DFT results

Q: What does GGA-PBEsol give for a (100) surface slab of InGa$_3$ (t$_{film}$ ≈ 8 Å, surface ∥ parent {110}_tet, Sn replacing the outermost Ga)?
A: The average nearest-neighbor distance is 2.922 Å, the vertical height h between the lowest and highest atoms is 6.793 Å and the minimum distance d$_{min}$ from a substitution site to any atom in the rest of the slab is 3.086 Å.

Q: What does r2SCAN meta-GGA give for vanadium dioxide(010) (P$\bar{1}$, #2) (10.0 Å thin film)?
A: The average nearest-neighbor distance is 1.742 Å, the slab thickness d between the centres of the outermost atoms is 8.930 Å and the minimum nearest-neighbour distance is 1.660 Å.